OFR2 run on ZrV2WN2 (Pmma, orthorhombic) finished: calculated bandgap = 0.00 eV